Simulation summary

cubic ZrCoZnIn (F-43m) by r2SCAN → bare conduction-electron plasma energy E_p 1.99 eV, energy of the lowest plasmon mode 14.32 eV, solar-weighted absorptance of an optically thick sample 46 %, luminous transmittance T_lum for a 10 nm thin film 24 %, mean imaginary dielectric constant ε₂ due to interband transitions at wavelengths of 800 to 2500 nm 34
tetragonal CrMn3 (P-4m2) by r2SCAN → CIE L* 75, redness (a*) 0.00, color parameter b* -1, CIELAB chroma C* 1
Li3MnO4 (Pmn21) by r2SCAN+U → Mn–O nearest-neighbor distance 1.69 Å, Li–O nearest-neighbor distance 1.92 Å
rhombohedral CuNi2IrO6 (R3) by r2SCAN+U → logarithmic volume derivative of the magnetic moment 0.60, hydrostatic bulk modulus 185 GPa
tetragonal FeCo2AuN (P4/mmm) by r2SCAN → interband part of Im ε(ω) at a photon energy of 0.5 eV 39, interband part of Im ε(ω) at a photon energy of 0.75 eV 37, interband part of Im ε(ω) at a photon energy of 1 eV 28, interband part of Im ε(ω) at a photon energy of 1.25 eV 22, interband part of Im ε(ω) at a photon energy of 1.5 eV 19, interband part of Im ε(ω) at a photon energy of 2 eV 19
trigonal La6Co2Ir (P-31m) by r2SCAN+rVV10 → net spin magnetisation including spin-orbit coupling 0.77 μB per formula unit
Ti2Ta2Nb5 (P-1) by r2SCAN → formation energy 0.02 eV atom⁻¹
Ta2NbO6 (P42/mnm) by r2SCAN → m_e* 1.40 mₑ